Simulation summary

PBEsol on r2SCAN geometries gives one impact of a neutral 25 eV Ne atom on (2×1)-reconstructed silicon (100) surface with one chlorine atom bonded to each dimer atom (θ = 0°, impact point 0.1 Å from the uppermost Si atom, impact parameter 0.75 Å to an Cl at +1.9 Å and 0.10 Å to an Si at 0 Å relative to the top, Ts = 0 K) (remark: not checked against measurements; one trajectory, not a mean) a total-energy difference, final state (relaxed slab, departed species at rest) minus initial state (undisturbed slab, free projectile) of 6.08 eV.